| Crystal | Space group | Method | Bulk modulus [GPa] |
|---|---|---|---|
| LaYSbBi | R3m | SevenNet-l3i5 (machine-learned potential) | 52 |